Relaxed structures from a DFT study of these cases:
- Al on Zn's site with added H near the interface of amorphous Al2O3 on ZnO(11-20)
- Al on Zn's site near the interface of amorphous Al2O3 on ZnO(11-20)

They can include metastable forms and reference structures, such as a clean host or a free molecule. Learned potentials proposed many of the starting structures, and made any amorphous part.

A periodic cell (Al51HO139Zn63, charge +2), relaxed in r2SCAN:
254
Lattice="11.2082 0 0 0 10.4233 0 0 0 24.4161" pbc="T T T"
Zn 7.521 2.702 0.243
O 3.927 7.164 0.512
O 9.643 1.74 0.584
Zn 3.809 5.163 0.618
O 7.546 10.056 0.608
Zn 9.536 10.207 0.594
O 7.537 4.603 0.711
O 3.76 2.086 0.849
Zn 1.839 2.619 0.785
O 1.847 4.625 0.758
O 9.45 7.286 0.844
Zn 1.978 7.918 0.772
Zn 7.616 7.939 0.827
O 1.984 9.817 0.814
Zn 3.729 0.08 0.932
Zn 9.289 5.253 0.936
O 6.69 2.083 2.204
Zn 10.311 2.525 2.248
Zn 6.612 5.204 2.249
Zn 4.801 7.806 2.244
Zn 6.705 0.133 2.304
O 4.704 4.652 2.296
O 4.854 9.795 2.345
Zn 1.007 10.406 2.344
O 1.005 1.969 2.384
Zn 4.853 2.686 2.396
O 10.383 4.521 2.378
O 1.1 7.179 2.429
O 6.655 7.201 2.358
Zn 10.457 7.818 2.43
O 10.36 9.774 2.356
Zn 1.01 5.227 2.464
O 9.437 1.963 3.93
Zn 7.58 2.627 3.851
O 7.554 4.596 3.929
Zn 3.841 5.232 3.948
O 3.879 7.208 3.904
O 7.583 9.789 3.913
Zn 3.874 10.407 3.939
O 3.87 1.967 3.956
Zn 1.992 2.573 3.962
O 1.995 4.551 4.012
Zn 9.427 5.168 3.985
O 9.456 7.149 4
Zn 2.016 7.841 4.01
Zn 7.594 7.805 3.958
O 2 9.809 3.993
Zn 9.447 10.411 3.957
O 6.671 1.963 5.526
Zn 10.383 2.568 5.53
Zn 6.657 5.196 5.539
Zn 4.811 7.795 5.523
Zn 6.68 10.41 5.529
O 1.046 1.95 5.588
Zn 4.81 2.6 5.551
O 10.392 4.544 5.599
O 4.783 4.577 5.571
Zn 1.043 5.182 5.602
O 1.063 7.16 5.617
O 6.668 7.173 5.599
Zn 10.398 7.781 5.587
O 4.812 9.772 5.569
O 10.38 9.761 5.599
Zn 1.031 10.399 5.574
Zn 7.618 2.571 7.123
Zn 3.82 10.41 7.094
O 9.475 1.919 7.184
O 3.859 1.955 7.184
Zn 1.988 2.589 7.164
O 7.6 4.545 7.161
O 1.996 4.559 7.229
Zn 3.86 5.177 7.183
Zn 9.475 5.151 7.217
O 9.477 7.134 7.223
O 3.876 7.165 7.174
Zn 2.001 7.775 7.205
Zn 7.616 7.763 7.195
O 7.601 9.744 7.17
O 1.976 9.753 7.209
Zn 9.478 10.367 7.228
Zn 4.848 2.558 8.746
Zn 4.821 7.762 8.75
O 1.093 1.919 8.818
O 6.689 1.913 8.78
Zn 10.413 2.525 8.78
O 4.801 4.514 8.822
O 10.422 4.501 8.842
Zn 1.066 5.155 8.842
Zn 6.671 5.168 8.754
Zn 10.425 7.753 8.802
O 4.721 9.817 8.806
Zn 1.031 10.373 8.796
Zn 6.721 10.377 8.761
O 1.096 7.149 8.874
O 6.679 7.157 8.867
O 10.397 9.731 8.901
O 7.629 4.491 10.321
Al 3.869 10.384 10.262
O 3.949 1.738 10.414
O 9.492 1.81 10.4
Zn 7.654 2.514 10.363
Zn 2.079 2.573 10.351
Zn 3.895 5.123 10.44
O 3.934 7.101 10.396
O 9.53 7.08 10.425
Zn 2.084 7.739 10.419
O 7.514 9.691 10.442
O 2.208 9.774 10.366
O 2.022 4.531 10.464
Zn 9.505 5.082 10.485
Zn 7.68 7.718 10.46
Zn 9.436 10.244 10.572
H 5.838 9.456 10.789
O 5.065 9.583 11.405
Zn 10.535 2.383 11.923
O 1.223 1.793 11.983
Zn 6.788 5.068 12.001
Zn 4.867 7.616 12.042
O 6.762 1.859 12.088
Zn 4.865 2.478 12.131
O 10.53 4.353 12.063
O 4.886 4.494 12.094
Zn 10.461 7.63 12.061
Zn 1.208 10.229 12.118
Zn 1.131 5.161 12.194
O 6.727 7.061 12.248
O 1.243 7.222 12.203
O 10.537 9.614 12.183
Zn 6.69 10.333 12.463
O 8.035 4.162 13.121
O 2.795 9.44 13.141
O 9.254 6.523 13.194
O 8.094 9.256 13.194
O 2.473 4.21 13.287
O 9.334 1.538 13.404
O 3.607 1.662 13.392
Al 2.061 2.5 13.426
Al 7.799 2.489 13.446
O 3.772 6.783 13.408
Al 2.333 7.791 13.542
Al 9.694 4.841 13.647
Al 3.997 5.022 13.639
Al 7.873 7.546 13.571
Al 9.632 9.948 13.909
Al 3.772 0.095 14.179
O 0.251 5.546 14.338
O 5.509 10.159 14.27
O 0.636 2.876 14.354
O 11.188 0.286 14.582
O 6.83 2.021 14.822
Al 10.433 1.971 14.832
O 9.997 8.361 14.825
O 4.91 4.17 14.862
O 9.548 3.694 15.058
O 1.421 8.151 15.056
Al 11.196 7.076 15.151
O 7.538 7.36 15.318
Al 6.807 0.296 15.37
Al 1.296 4.317 15.37
O 8.575 10.399 15.494
O 2.651 0.273 15.622
O 2.777 5.53 15.651
Al 1.034 9.856 15.708
O 2.463 3.004 16.015
Al 6.188 3.24 15.955
O 6.873 4.887 16.248
Al 3.794 4.13 16.305
O 4.975 7.74 16.299
Al 9.005 7.818 16.261
Al 6.325 6.564 16.419
O 10.165 1.818 16.586
O 10.325 6.678 16.623
Al 9.943 3.571 16.799
Al 3.197 1.556 16.944
O 4.711 2.644 16.917
O 0.317 4.392 16.876
O 6.311 0.085 17.024
Al 3.452 6.735 16.967
Al 9.47 0.197 17.091
O 11.159 9.761 17.188
O 7.314 2.771 17.341
O 4.548 5.37 17.472
O 1.742 6.809 17.703
O 8.754 8.827 17.662
Al 5.028 9.12 17.662
O 3.918 0.057 17.863
Al 7.428 4.612 17.925
Al 0.176 5.916 17.994
O 7.215 6.632 17.985
Al 7.018 1.282 18.218
O 9.193 4.468 18.152
O 3.896 7.871 18.408
O 2.135 1.576 18.453
O 8.669 0.752 18.603
O 2.797 4.141 18.883
Al 7.621 8.129 18.87
Al 11.122 9.037 18.858
Al 1.323 3.054 19.119
Al 4.508 4.531 19.074
O 10.692 7.315 19.116
Al 2.37 7.638 19.146
O 6.166 9.141 19.131
Al 2.831 0.134 19.238
O 6.265 4.196 19.23
O 10.857 2.399 19.343
O 1.648 9.23 19.3
O 0.4 4.756 19.407
Al 9.971 3.964 19.751
O 6.281 1.497 19.901
Al 9.683 1.273 20.087
O 10.392 9.962 20.17
O 8.643 2.792 20.299
Al 6.972 3.153 20.524
O 2.179 6.638 20.49
O 8.166 7.755 20.49
Al 5.741 10.28 20.459
Al 2.321 4.805 20.697
Al 9.804 6.976 20.65
O 3.934 10.305 20.665
O 4.187 4.745 20.809
O 1.759 3.04 20.885
O 9.483 5.246 20.907
O 6.877 4.397 21.807
O 11.039 7.672 21.76
O 6.653 9.665 21.84
O 1.383 0.157 22.011
O 10.134 1.17 21.96
Al 10.876 9.915 21.951
Al 5.287 5.091 22.129
O 5.458 6.853 22.14
Al 1.601 7.106 22.148
Al 7.103 7.795 22.118
Al 1.639 1.961 22.216
Al 3.139 10.114 22.349
O 1.817 5.281 22.378
Al 8.653 4.949 22.507
O 2.933 8.276 22.533
O 3.296 1.575 22.726
O 8.484 6.803 22.773
O 8.779 3.302 23.098
Al 10.105 2.259 23.367
Al 4.575 7.924 23.408
O 10.153 9.231 23.446
O 0.662 2.746 23.507
O 4.622 4.174 23.517
O 6.119 1.577 23.635
O 10.288 5.327 23.601
Al 10.21 7.376 23.562
O 4.513 9.811 23.582
Al 6.357 10.167 23.614
Al 4.547 2.397 23.679
Al 0.829 5.102 23.784
O 6.388 8.251 23.807
O 0.859 7.001 23.916

A periodic cell (Al51HO139Zn63, charge +2), relaxed in r2SCAN:
254
Lattice="11.2082 0 0 0 10.4233 0 0 0 24.4161" pbc="T T T"
Zn 7.526 2.697 0.248
O 3.932 7.16 0.517
O 9.638 1.735 0.592
Zn 3.813 5.159 0.624
O 7.55 10.05 0.613
Zn 9.539 10.202 0.599
O 7.54 4.598 0.714
Zn 1.843 2.616 0.791
O 1.852 4.623 0.766
O 9.454 7.281 0.848
Zn 1.985 7.916 0.777
Zn 7.621 7.934 0.829
O 1.991 9.815 0.817
Zn 3.736 0.076 0.939
O 3.764 2.082 0.856
Zn 9.293 5.247 0.936
O 6.696 2.077 2.208
Zn 4.809 7.801 2.245
Zn 6.713 0.127 2.311
Zn 10.317 2.52 2.25
O 4.711 4.647 2.299
Zn 6.618 5.199 2.252
O 4.862 9.789 2.349
Zn 1.014 10.402 2.348
O 1.01 1.964 2.39
Zn 4.861 2.681 2.399
O 10.389 4.516 2.378
O 1.107 7.174 2.434
O 6.661 7.196 2.362
Zn 10.465 7.812 2.43
O 10.368 9.768 2.358
Zn 1.016 5.222 2.471
O 9.445 1.956 3.932
Zn 7.589 2.619 3.852
O 7.563 4.589 3.929
O 3.887 7.202 3.905
O 7.593 9.783 3.919
Zn 3.885 10.401 3.944
O 3.878 1.96 3.96
Zn 2.002 2.566 3.964
O 2.004 4.545 4.015
Zn 3.849 5.225 3.95
Zn 9.435 5.163 3.985
O 9.466 7.143 4.002
Zn 2.026 7.836 4.012
Zn 7.604 7.799 3.958
O 2.01 9.803 3.996
Zn 9.457 10.405 3.959
O 6.681 1.954 5.525
Zn 10.394 2.561 5.528
Zn 6.667 5.186 5.539
Zn 4.825 7.786 5.519
Zn 6.695 10.402 5.539
O 1.056 1.942 5.59
Zn 4.822 2.592 5.55
O 10.403 4.537 5.597
O 4.793 4.568 5.571
Zn 1.053 5.176 5.603
O 1.074 7.154 5.619
O 6.681 7.163 5.599
Zn 10.41 7.775 5.586
O 4.828 9.762 5.569
O 10.392 9.755 5.6
Zn 1.043 10.392 5.578
Zn 7.627 2.554 7.125
Zn 3.844 10.4 7.095
O 3.874 1.942 7.184
O 9.486 1.912 7.181
Zn 2.005 2.583 7.16
O 7.61 4.53 7.157
O 2.01 4.553 7.229
Zn 9.482 5.144 7.212
Zn 3.873 5.174 7.181
O 9.489 7.126 7.221
O 3.893 7.159 7.171
Zn 2.018 7.767 7.204
Zn 7.63 7.76 7.189
O 2.002 9.745 7.208
O 7.608 9.737 7.184
Zn 9.483 10.36 7.226
Zn 4.866 2.55 8.742
Zn 6.684 5.157 8.748
Zn 4.846 7.754 8.745
O 1.105 1.914 8.81
O 6.699 1.889 8.777
Zn 10.427 2.525 8.771
O 4.814 4.503 8.815
O 10.432 4.499 8.836
Zn 1.075 5.151 8.837
Zn 10.438 7.744 8.798
O 4.75 9.794 8.82
Zn 6.726 10.344 8.8
Zn 1.052 10.37 8.787
O 1.109 7.143 8.871
O 6.698 7.144 8.861
O 10.426 9.722 8.884
Al 3.885 10.383 10.235
Zn 2.084 2.57 10.343
O 7.643 4.479 10.312
O 3.954 1.737 10.403
O 9.508 1.813 10.39
Zn 7.664 2.504 10.351
Zn 3.895 5.085 10.432
O 3.93 7.07 10.363
O 9.549 7.075 10.425
Zn 2.09 7.736 10.416
Zn 7.694 7.721 10.444
O 7.596 9.687 10.427
O 2.214 9.775 10.372
O 2.018 4.527 10.467
Zn 9.515 5.079 10.478
Zn 9.493 10.248 10.553
O 4.815 9.61 11.594
Zn 10.53 2.388 11.922
O 1.219 1.791 11.974
Zn 6.802 5.036 11.997
Zn 4.928 7.511 11.955
O 6.75 1.808 12.053
Zn 4.865 2.446 12.149
O 10.535 4.354 12.061
O 4.893 4.479 12.092
Zn 10.464 7.623 12.069
Zn 1.2 10.231 12.115
Zn 1.13 5.175 12.201
O 6.763 7.038 12.229
O 1.262 7.246 12.213
O 10.539 9.608 12.185
Zn 6.709 10.218 12.167
H 4.101 9.605 12.306
O 8.04 4.111 13.105
O 9.246 6.508 13.192
O 8.054 9.27 13.195
O 2.819 9.467 13.202
O 2.476 4.213 13.272
O 9.335 1.524 13.4
O 3.589 1.669 13.424
Al 7.776 2.434 13.416
Al 2.049 2.511 13.407
O 3.795 6.786 13.377
Al 9.684 4.825 13.642
Al 3.998 5.022 13.637
Al 7.879 7.553 13.572
Al 2.357 7.788 13.563
Al 9.609 9.959 13.903
Al 3.75 0.148 14.305
O 0.258 5.549 14.33
O 0.645 2.874 14.363
O 5.435 10.135 14.36
O 11.177 0.285 14.581
O 6.82 2 14.809
Al 10.43 1.973 14.833
O 9.988 8.359 14.801
O 4.908 4.157 14.853
O 9.554 3.694 15.057
Al 11.192 7.078 15.14
O 1.416 8.162 15.056
O 7.542 7.359 15.317
Al 6.785 0.267 15.354
Al 1.293 4.323 15.381
O 8.565 10.384 15.497
O 2.79 5.54 15.629
O 2.599 0.3 15.686
Al 1.003 9.86 15.725
Al 6.19 3.224 15.944
O 2.449 3.028 16.064
O 6.859 4.883 16.245
Al 3.801 4.133 16.299
O 4.976 7.727 16.308
Al 9.007 7.837 16.254
Al 6.334 6.566 16.417
O 10.155 1.817 16.586
O 10.326 6.696 16.618
Al 9.934 3.572 16.8
O 4.709 2.64 16.912
O 0.3 4.407 16.87
O 6.319 0.076 17.031
Al 3.182 1.579 16.99
Al 3.456 6.735 16.971
Al 9.451 0.2 17.095
O 11.135 9.758 17.196
O 7.31 2.766 17.335
O 4.529 5.358 17.484
O 1.742 6.798 17.702
O 8.741 8.822 17.668
Al 5.029 9.127 17.664
O 3.923 0.068 17.881
Al 7.415 4.606 17.924
Al 0.168 5.917 17.992
O 7.205 6.619 17.991
Al 7.012 1.279 18.217
O 9.179 4.464 18.152
O 3.886 7.88 18.406
O 2.132 1.578 18.497
O 8.663 0.753 18.61
O 2.789 4.139 18.92
Al 7.613 8.117 18.875
Al 11.111 9.036 18.865
Al 1.313 3.059 19.149
Al 4.502 4.526 19.086
O 10.688 7.313 19.118
Al 2.362 7.63 19.146
O 6.161 9.13 19.139
O 6.258 4.186 19.232
Al 2.83 0.122 19.254
O 1.639 9.224 19.301
O 10.851 2.395 19.351
O 0.382 4.753 19.399
Al 9.961 3.962 19.75
O 6.277 1.491 19.904
Al 9.677 1.271 20.095
O 10.384 9.959 20.179
O 8.637 2.788 20.306
Al 6.966 3.147 20.527
O 2.178 6.633 20.495
O 8.164 7.747 20.494
Al 5.741 10.273 20.463
Al 2.336 4.802 20.721
Al 9.803 6.97 20.653
O 3.935 10.295 20.678
O 4.197 4.741 20.825
O 1.74 3.051 20.914
O 9.479 5.242 20.911
O 6.881 4.391 21.812
O 11.039 7.666 21.764
O 6.655 9.661 21.845
O 1.384 0.151 22.017
O 10.135 1.168 21.968
Al 10.874 9.914 21.957
Al 5.296 5.088 22.142
O 5.462 6.849 22.147
Al 7.106 7.792 22.122
Al 1.637 1.954 22.23
Al 1.603 7.107 22.154
O 1.834 5.287 22.397
Al 3.141 10.11 22.359
Al 8.654 4.944 22.509
O 2.935 8.273 22.542
O 3.297 1.571 22.733
O 8.485 6.799 22.78
O 8.784 3.301 23.107
Al 10.107 2.254 23.376
Al 4.579 7.92 23.413
O 10.153 9.228 23.45
O 0.663 2.73 23.525
O 4.629 4.169 23.526
O 6.122 1.572 23.64
O 10.295 5.325 23.603
Al 10.211 7.372 23.564
O 4.517 9.807 23.59
Al 6.361 10.163 23.618
Al 4.55 2.392 23.685
Al 0.836 5.112 23.797
O 6.391 8.248 23.813
O 0.859 7.005 23.923

A periodic cell (Al51HO139Zn63, charge +2), relaxed in r2SCAN:
254
Lattice="11.2082 0 0 0 10.4233 0 0 0 24.4161" pbc="T T T"
Zn 7.529 2.69 0.252
O 3.934 7.156 0.521
O 9.634 1.733 0.592
Zn 3.817 5.155 0.63
O 7.551 10.046 0.611
Zn 9.54 10.198 0.599
O 7.542 4.596 0.71
Zn 1.846 2.612 0.791
O 1.854 4.62 0.767
O 9.456 7.278 0.849
Zn 1.988 7.915 0.779
Zn 7.622 7.933 0.833
O 1.992 9.814 0.806
Zn 3.738 0.07 0.943
O 3.767 2.076 0.855
Zn 9.294 5.246 0.941
O 6.701 2.077 2.204
Zn 10.321 2.519 2.249
Zn 6.715 0.126 2.31
O 4.715 4.645 2.304
Zn 6.623 5.197 2.253
Zn 4.812 7.799 2.255
Zn 1.02 10.4 2.343
O 1.013 1.963 2.39
Zn 4.865 2.679 2.398
O 10.394 4.515 2.379
O 1.113 7.174 2.434
O 6.665 7.193 2.364
Zn 10.47 7.811 2.431
O 4.865 9.787 2.352
O 10.373 9.767 2.353
Zn 1.021 5.221 2.475
Zn 7.595 2.62 3.85
O 9.45 1.956 3.93
O 7.568 4.59 3.93
O 3.896 7.203 3.918
O 7.599 9.783 3.913
O 3.885 1.961 3.959
Zn 2.009 2.566 3.962
O 2.011 4.545 4.016
Zn 3.857 5.227 3.96
Zn 9.441 5.164 3.988
O 9.473 7.144 4.003
Zn 2.033 7.836 4.015
Zn 7.61 7.799 3.961
O 2.017 9.804 3.987
Zn 3.893 10.4 3.955
Zn 9.463 10.404 3.957
O 6.691 1.957 5.523
Zn 4.832 2.596 5.546
Zn 10.402 2.562 5.525
Zn 6.676 5.19 5.544
Zn 4.832 7.789 5.538
Zn 6.704 10.403 5.537
O 1.064 1.945 5.589
O 10.411 4.539 5.599
O 4.801 4.573 5.581
Zn 1.061 5.178 5.606
O 1.083 7.155 5.622
O 6.689 7.166 5.601
Zn 10.419 7.778 5.587
O 4.837 9.766 5.578
O 10.402 9.757 5.591
Zn 1.055 10.393 5.574
Zn 2.022 2.59 7.15
Zn 7.638 2.554 7.122
Zn 3.867 10.399 7.125
O 3.886 1.948 7.179
O 9.497 1.915 7.18
O 7.616 4.531 7.164
O 2.023 4.559 7.229
Zn 3.887 5.183 7.197
Zn 9.487 5.152 7.213
O 9.496 7.132 7.221
O 3.909 7.165 7.196
Zn 2.033 7.77 7.205
Zn 7.635 7.77 7.194
O 2.023 9.745 7.188
O 7.621 9.748 7.177
Zn 9.5 10.36 7.225
Zn 4.877 2.552 8.725
Zn 6.683 5.166 8.75
O 1.135 1.924 8.809
O 6.712 1.899 8.783
Zn 10.462 2.533 8.751
O 4.813 4.505 8.844
O 10.446 4.506 8.835
Zn 1.09 5.162 8.837
Zn 4.847 7.786 8.785
Zn 10.45 7.752 8.797
O 4.751 9.82 8.841
Zn 6.721 10.343 8.796
Zn 1.116 10.375 8.785
O 1.122 7.149 8.874
O 6.697 7.146 8.854
O 10.485 9.729 8.857
Zn 7.728 2.525 10.32
Zn 2.108 2.591 10.33
O 7.643 4.497 10.323
O 3.959 1.742 10.42
O 9.563 1.826 10.383
Zn 3.907 5.173 10.447
O 3.954 7.127 10.418
O 9.545 7.076 10.415
Zn 7.676 7.719 10.446
Zn 2.11 7.758 10.412
O 7.695 9.68 10.355
O 2.246 9.784 10.372
Al 3.961 10.343 10.359
O 2.035 4.543 10.471
Zn 9.52 5.087 10.469
Zn 9.55 10.257 10.514
O 4.952 9.705 11.637
Zn 10.555 2.386 11.931
Zn 4.988 2.534 11.893
O 1.283 1.78 11.99
O 6.803 1.834 12.018
Zn 6.801 5.104 11.999
O 10.526 4.35 12.067
O 4.888 4.502 12.102
Zn 10.45 7.631 12.055
Zn 4.884 7.809 12.051
Zn 1.194 10.206 12.075
Zn 6.756 10.215 12.053
Zn 1.118 5.188 12.178
O 6.725 7.077 12.238
O 1.237 7.239 12.201
O 10.535 9.619 12.178
O 8.01 4.134 13.121
O 9.234 6.52 13.188
O 8.046 9.299 13.196
O 2.686 9.501 13.214
O 2.462 4.212 13.269
O 9.332 1.538 13.399
Al 7.772 2.446 13.412
Al 2.004 2.534 13.419
O 3.776 6.819 13.386
Al 2.321 7.807 13.543
O 3.688 1.786 13.587
Al 9.661 4.832 13.639
Al 3.969 5.056 13.643
Al 7.864 7.576 13.553
Al 9.608 9.967 13.891
H 4.167 2.445 14.183
Al 3.752 0.018 14.26
O 0.251 5.545 14.329
O 0.608 2.885 14.359
O 5.404 10.079 14.48
O 11.16 0.296 14.59
O 6.804 1.973 14.795
Al 10.405 1.971 14.841
O 4.819 3.98 14.793
O 9.995 8.367 14.791
O 9.531 3.701 15.063
Al 11.181 7.073 15.133
O 1.411 8.136 15.073
O 7.553 7.365 15.31
Al 6.787 0.24 15.37
Al 1.279 4.329 15.371
O 8.57 10.378 15.508
O 2.819 5.512 15.603
O 2.6 0.283 15.654
Al 0.998 9.845 15.704
O 2.429 2.996 16.036
Al 6.178 3.177 15.953
O 6.78 4.864 16.22
Al 9.016 7.858 16.243
Al 3.777 4.096 16.321
O 4.978 7.7 16.309
Al 6.354 6.575 16.399
O 10.147 1.825 16.594
O 10.319 6.698 16.614
Al 9.931 3.578 16.799
O 4.689 2.598 16.908
O 0.298 4.41 16.861
Al 3.165 1.529 16.977
Al 3.464 6.716 16.967
O 6.333 0.068 17.058
Al 9.458 0.201 17.1
O 11.134 9.753 17.192
O 7.298 2.758 17.331
O 4.501 5.319 17.487
O 1.75 6.772 17.692
O 8.738 8.81 17.675
Al 5.031 9.112 17.662
O 3.908 0.038 17.872
Al 7.39 4.601 17.909
Al 0.165 5.915 17.988
O 7.202 6.595 17.979
O 9.159 4.458 18.144
Al 7.02 1.271 18.229
O 3.889 7.857 18.402
O 2.123 1.556 18.491
O 8.67 0.748 18.615
O 2.782 4.11 18.922
Al 7.61 8.096 18.872
Al 11.11 9.028 18.862
Al 4.491 4.508 19.096
O 10.691 7.304 19.116
Al 2.362 7.611 19.139
O 6.155 9.103 19.144
Al 1.307 3.039 19.153
O 6.247 4.17 19.228
Al 2.827 0.103 19.254
O 10.845 2.386 19.35
O 1.639 9.204 19.296
O 0.373 4.741 19.388
Al 9.951 3.954 19.744
O 6.277 1.478 19.907
Al 9.678 1.263 20.101
O 10.388 9.95 20.178
O 8.632 2.78 20.302
Al 6.963 3.139 20.531
O 2.173 6.617 20.491
O 8.163 7.73 20.49
Al 5.741 10.256 20.463
Al 2.328 4.788 20.726
Al 9.805 6.961 20.654
O 3.935 10.283 20.674
O 4.188 4.73 20.83
O 1.73 3.039 20.918
O 9.48 5.233 20.91
O 6.878 4.386 21.81
O 11.041 7.66 21.762
O 6.659 9.65 21.843
O 1.386 0.14 22.013
O 10.136 1.16 21.968
Al 10.876 9.904 21.956
Al 5.293 5.08 22.145
O 5.461 6.84 22.147
Al 7.106 7.782 22.123
Al 1.636 1.942 22.235
Al 1.604 7.1 22.151
O 1.828 5.28 22.398
Al 3.143 10.1 22.36
Al 8.657 4.938 22.512
O 2.938 8.263 22.538
O 3.299 1.562 22.73
O 8.489 6.793 22.777
O 8.784 3.292 23.101
Al 10.107 2.248 23.377
Al 4.581 7.913 23.416
O 10.152 9.222 23.449
O 0.664 2.714 23.529
O 4.628 4.162 23.529
O 6.124 1.565 23.636
O 10.295 5.319 23.606
Al 10.211 7.368 23.566
O 4.519 9.799 23.588
Al 6.363 10.156 23.617
Al 4.551 2.384 23.685
Al 0.836 5.114 23.803
O 6.394 8.239 23.812
O 0.86 7.003 23.923
